{"compound": "α-cristobalite SiO2(101) with 4.9 single silanols per nm²", "system": "band of the bend of OH bonded to Si (mixed with the Si-O stretch of OH bonded to Si; motion of the slab's own bonds; the lower in wavenumber of 2 such; one mode per cell) at the reacting site before the step Zn-O-H* + Hf(NMe2)4 → Zn-O-Hf(NMe2)3* + HNMe2 (earlier: ZnMe2 binds at O-H and loses Me as CH4, then H2O replaces the grafted group's Me with OH, releasing CH4), 1.6 nm² cell", "method": "DFT (PBEsol)", "remark": "not checked against measurements", "infrared intensity (per cell, field normal to the surface) [km/mol]": 15}